Calculated properties

r2SCAN+rVV10 run on hydroxylated α-cristobalite SiO2(101) (single silanols, 4.9 OH/nm²), I atom (bonded to Zr; one of 4 alike) of intact adsorbed ZrI4, coverage 0.61 per nm² finished: bond length I-Zr = 2.71 Å, height above the adsorbate-free surface's top heavy atom = 1.9 Å
binary-encounter-Bethe (BEB) theory on Hartree-Fock orbitals with an ωB97M-V threshold run on gaseous RuH2(PF3)2, name: dihydridobis(trifluorophosphine)ruthenium (remark: not checked against measurements; Hartree-Fock's electronic state may differ from DFT's) finished: total electron-impact ionization cross section at 70 eV = 15.2 Å², total electron-impact ionization cross section at 100 eV = 15.9 Å², total electron-impact ionization cross section at 200 eV = 14.1 Å², total electron-impact ionization cross section at 500 eV = 9.06 Å², total electron-impact ionization cross section at 1000 eV = 5.71 Å²
RPBE//r2SCAN+rVV10 run on clean Si(001)-2×1, with its top layer of Ge, reaction GeH4(g) → GeH3* + H* (dissociative adsorption) at the two atoms of one dimer (bare Ge and bare Ge), 2.36 nm² cell (remark: r2SCAN+rVV10 missed its lab check on barriers) finished: activation barrier (from the adsorbed state) = 0.71 eV, transition-state energy (relative to the separated reactants) = 0.74 eV, reverse barrier = 1.77 eV, overall barrier (largest rise from any state to a later one) = 0.74 eV
LAK on r2SCAN geometries run on amorphous multicomponent oxide with In, Ga and Zn cations in a mole ratio of 4:1:1, In atom (bonded to 5 O at 2.08 to 2.17 Å) (the lower in coupling of 2 such), defect-free, quenched sample 2 (remark: such values missed their lab check, which had only other elements; a learned potential made the glass; the sign means little, as η is near 1) finished: quadrupole coupling C_Q of ¹¹⁵In = 99 MHz
LAK ΔSCF on r2SCAN geometries run on amorphous multicomponent oxide with In, Ga and Zn cations in a mole ratio of 1:3:2, O atom (neighbours Ga at 1.83 Å (which has 4 O), Ga at 1.87 Å (4 O), Zn at 1.97 Å (4 O); 2.55 Å from the defect) at an O vacancy holding one H (charge +1; as H on metal; the missing O was bonded to 3 Ga and 1 Zn; nearest metals Ga at 1.8 Å, Ga at 2.2 Å, Ga at 2.3 Å, Zn at 2.3 Å and Ga at 2.9 Å) (remark: not checked against measurements; a learned potential made the glass; without the cell's charged background, about 0.2 eV higher per unit of positive charge) finished: core-level O 1s binding-energy shift (relative to its element's mean in the defect-free film) = 0.43 eV
DD-r2SCAN run on monoclinic ZrO2 (space group P21/c), F on O's site next to N on O's site, in its lowest form at each charge (remark: the supercell may bias an open shell's anisotropy; unreliable, as a carrier is only weakly bound; not checked against measurements) finished: lowest principal value of the elastic dipole (positive if it expands the crystal) (charge -1, Fermi level at the valence band top) = 2.5 eV, middle principal value of the elastic dipole (positive if it expands the crystal) (charge -1, Fermi level at the valence band top) = 2.9 eV, highest principal value of the elastic dipole (positive if it expands the crystal) (charge -1, Fermi level at the valence band top) = 10.0 eV
HSE06 run on corundum (aluminum(III) oxide), oxygen divacancy (V_O–V_O), charge -1, spin 1/2, about Ci symmetry, nucleus: Al with 5 O at 1.88 to 2.01 Å, 2.82 Å from the atom with the most spin, mean of 2 alike finished: quadrupole coupling eQVzz/h of ²⁷Al = -6.14 MHz, field-gradient asymmetry η = 0.41, net spin on the atom (in its Voronoi cell) = 0.157 electrons, net s spin on the atom (in its PAW sphere) = 0.047 electrons, net p spin on the atom (in its PAW sphere) = 0.034 electrons, net d spin on the atom (in its PAW sphere) = 0.005 electrons
r2SCAN-D4/SMD//B3LYP-D4 run on aqueous Ge(OH)F2-OGe(OH)3 + H3PO4 reaction (Ge–O cleavage, GeO2 cluster model), 3 further explicit waters, etchant at 1 mol/L, associative path (remark: this method missed its lab check) finished: Gibbs energy barrier at 25 °C (largest rise from the reactants or any minimum reached first, even off the path) = 33.3 kJ/mol, log10 of the Eyring rate per bond in s⁻¹ (25 °C, 1 mol/L of etchant) = 7.0
HSE06 (relaxed in HSE06) run on interstitial oxygen in amorphous indium zinc oxide (In:Zn = 1:3), at a site where it rests at charge 0 as a peroxide ion, with O bonded to Zn at 2.08 Å, In at 2.27 Å, and O bonded to Zn at 2.02 Å, Zn at 2.02 Å, Zn at 2.05 Å (remark: a learned potential made the glass; not checked against measurements, and a related check on crystals missed; the RPA puts such levels lower in energy; one site in one model; includes a lasting rearrangement of the glass) finished: transition level below conduction band (0/-2) = 0.65 eV
B3LYP-D4/C-PCM run on the first transition state in the aqueous cleavage of the Si-O bond of Si(OSi(OH)3)(OH)2-OSi(OH)3 (a cluster model of SiO2) by F⁻, 3 further explicit waters, etchant at 1 mol/L, associative path; at this point: Si-F forms finished: Si-O distance (bond to the leaving group) = 1.637 Å, magnitude of the imaginary frequency = 165 cm-1, Si-F distance (forming bond) = 2.109 Å, angle between the forming bond and the bond to the leaving group = 83 degrees
GGA-PBEsol run on Lu-substituted wurtzite GaN (8.33% cation-site substitution), (0001) film at 0% biaxial strain, one quasi-random Ga44Lu4N48 cell, uniform polarization reversal through the layered hexagonal structure (remark: not checked against measurements) finished: switching barrier = 489.3 meV per formula unit, energy of the reversed state relative to the start, with the dopants left in place = 0.0 meV per formula unit, spontaneous polarization (half the charge switched along c) = 128.5 μC/cm²
rev-vdW-DF2 run on reaction RhO(cod)* → RhO* + cod* on Rh(111), cod: 1,5-cyclooctadiene (remark: this method puts whole depositions too far uphill) finished: reaction energy (each species adsorbed separately) = 1.09 eV
LAK on r2SCAN geometries run on amorphous multicomponent oxide with In, Ga and Zn cations in a mole ratio of 1:3:6, Ga atom (neighbours O at 1.84, 1.86 and 1.90 Å; H at 1.53 Å; nearest metal Zn at 2.99 Å; 1.53 Å from the defect) at an O vacancy holding two H (charge 0; as two H on metals; the missing O was bonded to 1 In, 1 Ga and 1 Zn; nearest metals Ga at 2.2 Å, Zn at 2.2 Å, In at 2.3 Å, Zn at 3.3 Å and Zn at 3.5 Å) (remark: such values missed their lab check; a learned potential made the glass) finished: quadrupole coupling C_Q of ⁷¹Ga = -29.0 MHz, field-gradient asymmetry η = 0.39
PBE0-D3(BJ)//ωB97X-D3(BJ) run on gas-phase dissociative electron attachment e⁻ + MgCl(OSiMe3) → Mg(OSiMe3) + Cl⁻ (remark: not checked against measurements) finished: thermochemical threshold energy at 0 K = 1.13 eV
PBEsol on HSE06 geometries run on wurtzite GaN (space group P63mc), Pt on Ga's site, charge 0, spin 3/2, about C3v symmetry, nucleus: Ga with 4 N at 1.93 to 1.95 Å, 3.2 Å from the atom with the most spin, mean of 3 alike finished: net spin on the atom (in its Voronoi cell) = 0.010 electrons
r2SCAN+rVV10 run on cubic rocksalt (B1) AlN with 16.7% gallium substitution on the cation sublattice, stress-free, one quasi-random Al40Ga8N48 cell finished: mean Bader charge of Al = 2.54 e, mean Bader charge of Ga = 1.80 e, mean Bader charge of N = -2.42 e
r²SCAN run on interstitial H in amorphous In-Ga oxide (In:Ga = 1:1), 180-atom sample no. 8, Fermi level at the conduction band minimum, against ½H2 (remark: a learned potential made the glass; the activation energy is too high, to judge by measurements) finished: lowest formation energy plus long-range migration barrier (charge +1) = 0.30 eV
r2SCAN-D4/SMD//B3LYP-D4 with no outer waters run on the aqueous conversion of [Cu(C5H7O2)(H2O)4]⁺ (octahedral, doublet, ligand bound by 2 carbonyl O) to [Cu(C5H7O2)(H2O)2]⁺ (square planar, doublet, ligand bound by 2 carbonyl O), balanced by liquid water; ligand, in any protonation state: acetylacetonate (remark: not checked against measurements) finished: standard Gibbs energy change at 25 °C = 4.4 kJ/mol
HSE06-D3(BJ)//r2SCAN+rVV10 run on rebonded SB steps on clean Si(001)-(2×1), reaction SiH3CH3(g) → SiH2CH3* + H* (dissociative adsorption) at the two atoms of the upper terrace's last dimer (bare Si and bare Si), 4.73 nm² cell (remark: not checked against measurements; a structure isn't fully relaxed; the steps were kept buckled, though a level form with spins is lower in some methods) finished: adsorption energy before reaction (negative if bound) = -0.54 eV
r²SCAN run on interstitial hydrogen in amorphous indium gallium oxide (In:Ga = 3:1), mean over O sites bonded to 4 In (remark: a learned potential made the glass; not checked against measurements) finished: energy relative to the average O site (charge +1) = 0.08 eV
detailed balance with unit sticking on r2SCAN+rVV10//rev-vdW-DF2 run on adsorbed HN(CH3)2 on Si-terminated C54-TiSi2(111) (remark: the same calculation in rev-vdW-DF2 missed its lab check on binding energies) finished: log10 of the desorption rate constant in s⁻¹ (200 °C) = 6.7, log10 of the desorption rate constant in s⁻¹ (300 °C) = 8.4, log10 of the desorption rate constant in s⁻¹ (400 °C) = 9.5
r2SCAN + Landauer transport run on fcc Cu(111)/N-terminated NaCl-type TiN(111) (3 atomic layers)/fcc Cu(111) stack, listed from the bottom up, matched at 13:9:13 surface cells, strained by up to 1%, each crystal's close-packed rows turned from the last one's by 14° then 14°, the two leads aligned (remark: this method missed its lab check on sharp joins of pure metals; an idealized interface) finished: specific resistance = 2.14 fΩ m², mean electron reflection probability = 70.5 %, Landauer conductance per area = 0.3290 ×10¹⁵ S/m²
LC-ωPBE-D3(BJ)/SMD//B3LYP-D4 run on aqueous reaction H3PO4 + Ga(OH)2(OGa(OH)2(H2O))(H2O) → P(O)(OH)2(OGa(OH)2(H2O)) + Ga(OH)3(H2O), undissociated molecules at 1 mol/L in pure water, no explicit solvent (remark: checked against only a few measurements) finished: Gibbs energy of reaction at 25 °C = 2.6 kJ/mol
r2SCAN+rVV10//rev-vdW-DF2 run on reaction Ru(acac)2(CO)* → Ru(acac)(CO)* + acac* on Ru(10-11), acac: acetylacetonate (remark: this method puts whole depositions too far uphill) finished: reaction energy (each species adsorbed separately) = -0.83 eV
B3LYP-D4/C-PCM run on first transition state in the aqueous cleavage of the As-O bond of As(OH)2-OAs(OH)2 (a cluster model of the native oxide of a III-V compound of As) by water, 3 further explicit waters, in pure water, associative path; at this point: As-O forms finished: As-O distance (bond to the leaving group) = 2.152 Å, magnitude of the imaginary frequency = 30 cm-1, As-O distance (forming bond) = 3.073 Å, angle between the forming bond and the bond to the leaving group = 175 degrees
LDA run on Sc,F-codoped t-HfO2 (P42/nmc) with 3.12% Sc on the cation sublattice and 1.56% F on the anion sublattice, stress-free, one quasi-random Hf31ScO63F cell (remark: the same calculation in r2SCAN+rVV10 missed its lab check; linear only in small fields; functionals disagree widely) finished: mean static permittivity (at fixed strain) = 60.2, lowest principal static permittivity (at fixed strain) = 18.3, middle principal static permittivity (at fixed strain) = 74.8, highest principal static permittivity (at fixed strain) = 87.6
r²SCAN run on amorphous In-Zn oxide (In:Zn = 1:1), O atom (bonded to 4 In; 3.09 Å from the defect) at interstitial H (charge +1; as a hydroxyl; nearest metals In at 2.6 Å, Zn at 2.6 Å, In at 2.7 Å, In at 2.9 Å and In at 3.0 Å) (remark: not checked against measurements; a learned potential made the glass; includes a lasting rearrangement of the glass; without the cell's charged background, about 0.2 eV higher per unit of positive charge; with the core hole its sign may differ) finished: initial-state O 1s binding-energy shift (relative to its element's mean in the defect-free film) = -0.53 eV, initial-state O 1s binding-energy shift (relative to the same atom without the defect) = 0.01 eV
r2SCAN-D4//ωB97X-D3(BJ) run on entrance-channel complex of the gas-phase MoOCl4 + BH3 → MoH(BH2O)Cl4 addition, singlet (remark: not checked against measurements) finished: enthalpy at 298 K relative to the separated reactants = -42.7 kJ/mol
r2SCAN-D4//ωB97X-D3(BJ) run on gas-phase dissociative ionization e⁻ + SH(OMe) → S(OMe)⁺ + H + 2 e⁻ (remark: not checked against measurements) finished: thermochemical threshold energy at 0 K = 11.91 eV
HSE06 on r2SCAN geometries run on amorphous multicomponent oxide with In, Ga and Zn cations in a mole ratio of 2:3:1, nearest metal to an H on metal at an O vacancy holding one H (charge -1; with two electrons trapped on metals) (remark: such values missed their lab check; a learned potential made the glass; most sites may ionize in a larger cell; some sites include a lasting rearrangement of the glass; most sites are probably less stable than at charge +1) finished: size of the quadrupole coupling C_Q of ⁷¹Ga (mean over 6 sites where that is Ga) = 21.6 MHz, size of the quadrupole coupling C_Q of ⁷¹Ga (lowest of 6 sites where that is Ga) = 15.2 MHz, size of the quadrupole coupling C_Q of ⁷¹Ga (highest of 6 sites where that is Ga) = 38.8 MHz, scatter (1σ) of the size of the quadrupole coupling C_Q of ⁷¹Ga (over 6 sites where that is Ga) = 9.2 MHz
LAK on r2SCAN geometries run on low-density a-InGaZnO4 model with ρ = 5.24 g·cm⁻³, O atom (neighbours Ga at 1.88 Å (which has 4 O), Zn at 1.92 Å (4 O), Ga at 1.94 Å (4 O), Ga at 2.34 Å (5 O); 2.44 Å from the defect) at an O vacancy holding two H (charge +1; as two H on metals; the missing O was bonded to 2 In and 2 Zn; nearest metals In at 2.0 Å, In at 2.2 Å, Zn at 2.2 Å, Zn at 2.3 Å and Ga at 3.4 Å) (remark: a learned potential made the glass; this form is never the stable one in HSE06) finished: net s spin on the atom (in its PAW sphere) = 0.003 electrons, net p spin on the atom (in its PAW sphere) = 0.081 electrons
r2SCAN ΔSCF on r2SCAN+rVV10 geometries run on pristine NiAl (110) facet, C atom (bonded to N and 2 C; 3.2 Å above the adsorbate-free surface's top heavy atom) of intact adsorbed benzotriazole, coverage 1.08 per nm² (remark: its lab check passed, but had no case like this) finished: core-level C 1s binding energy (from the Fermi level, calibrated to one measured line) = 285.99 eV